Q: What does GGA-PBEsol give for non-crystalline Ru$_{50}$Zr$_{50}$ (quenched from the melt) (remark: a learned potential made the glass)?
A: The typical Ru–Ru NN distance is 2.70 Å, the typical distance from Ru to its nearest Zr neighbor is 2.60 Å and the typical Zr–Zr NN distance is 3.09 Å.